Simulation summary

formula & space group & system & method & remark & work function [eV] \\
\hline
AgCuPdSn & Pmn21 & (100) surface plane, 4.5 Å film & MS2 & - & 4.48 \\
NbSnS4 & - & Al_{Sn} in a sheet, 25% Al & DFT (PBE) & - & 5.68 \\
half-Heusler ZrPdSn & - & (110) surface plane, 8.9 Å film & vdW-DF-cx & - & 4.07 \\
Nb2TaMoS4Se4 & - & freestanding sheet & PBE+SOC & - & 5.67 \\
PtPb4 & P4/nbm & (100) surface, 13.4 Å film & DFT (PBE) & - & 3.80 \\
antimony arsenide (SbAs) & R3m & (11-20) surface plane, 18.3 Å film & DFT-LDA & doubtful & 4.68 \\
MgHf2N3I & P4/mmm & (110) surface plane, 11.2 Å film & DFT (PBE) & - & 4.79 \\
WMo2 & Cmmm & (010) surface plane, 13.3 Å film & DFT (PBEsol) & - & 4.79 \\
MnP-type PtGe & Pnma & (001) surface, 6.1 Å film & DFT (PBEsol) & - & 4.69 \\
WMo5 & C2/m & (100) surface, 3.8 Å film & DFT (PBEsol) & - & 4.17 \\
La3Sn7 & Cmmm & (100) surface plane, 6.8 Å film & DFT-LDA & - & 3.95 \\
carbon (C) & - & freestanding sheet & DFT-LDA & doubtful & 4.53 \\